Computed values

We ran r2SCAN on CaMgPtIn in Amm2 and found that its E_f is -0.78 eV/atom. When LaTaCo in P4/nmm is calculated with r2SCAN, the E_f is -0.03 eV/atom. When CuFeRh4Se8 in F-43m is calculated with r2SCAN, the E_f is -0.49 eV/atom. We ran r2SCAN on PdPtSi in P-62m and found that its E_f is -0.73 eV/atom. When Tl2BaMnCl6 in P21/c is calculated with r2SCAN+U+rVV10, the E_f is -1.79 eV/atom. When ScNiAu2 in I-4m2 is calculated with r2SCAN, the E_f is -0.54 eV/atom. We ran r2SCAN on AgCuMgF6 in P-31c and found that its E_f is -2.31 eV/atom. When orthorhombic CsCu5S3 is calculated with r2SCAN, the E_f is -0.48 eV/atom. When La5Mg4Zn in P4/mmm is calculated with r2SCAN, the E_f is -0.17 eV/atom. We ran r2SCAN+U+rVV10 on Hg3VSe2F6 in C2/m and found that its E_f is -1.89 eV/atom. When Ca2Pt4Ge3Bi in P-4m2 is calculated with r2SCAN, the E_f is -0.71 eV/atom. In the lab, Cu4Cl2(OH)6 (atacamite, Pnma) shows a formation enthalpy of -396.2 kcal/mol. When Cu2(OH)3Cl in C2/m is calculated with r2SCAN+U, the E_f is -0.97 eV/atom. We ran r2SCAN on RbLi2AsS4 in I-42m and found that its E_f is -0.99 eV/atom. We ran r2SCAN on Cu2ZnAlS4 in I-42m and found that its E_f is -0.79 eV/atom. When Bi5Se5S2 in C2/m is calculated with r2SCAN+rVV10, the E_f is -0.37 eV/atom. When C7H6N2O8 in C2 is calculated with r2SCAN+rVV10, the E_f is -0.48 eV/atom. We ran r2SCAN+rVV10 on C9H5ClN2OS in P-1 and found that its E_f is -0.01 eV/atom. When C4H4CuN3O3 in Pnma is calculated with r2SCAN+rVV10, the E_f is -0.13 eV/atom. We ran r2SCAN+rVV10 on MnFeS2 in P-4m2 and found that its E_f is -0.71 eV/atom. We ran r2SCAN+U on PbMn2SnO6 in R3 and found that its E_f is -1.77 eV/atom. We ran r2SCAN+U on NaCeSn2Br8 in P2/m and found that its E_f is -1.43 eV/atom. When RbLuTe4 in P4/nbm is calculated with r2SCAN+rVV10, the E_f is -1.03 eV/atom. We ran r2SCAN on Eu2Hf2O7 pyrochlore and found that its E_f is -3.56 eV/atom. We ran r2SCAN on Zr3Ru2Pt in P4/mmm and found that its E_f is -0.78 eV/atom. When CrZrTiO6 in P42nm is calculated with r2SCAN+U, the E_f is -2.97 eV/atom. We ran r2SCAN+rVV10 on C22H28I2N4Ni in P-1 and found that its E_f is -0.09 eV/atom. When Sc4NSe2S in P2/m is calculated with r2SCAN, the E_f is -1.91 eV/atom. When Li3LuS3 in R-3 is calculated with r2SCAN, the E_f is -1.81 eV/atom. We ran r2SCAN on Y2RuSi in Amm2 and found that its E_f is -0.66 eV/atom. We ran r2SCAN on CrCo2Ni in P4/mmm and found that its E_f is 0.11 eV/atom. We ran r2SCAN on Sr6CaMg5 in Cmmm and found that its E_f is -0.02 eV/atom. We ran r2SCAN+rVV10 on TlHoS2 in R-3m and found that its E_f is -1.74 eV/atom.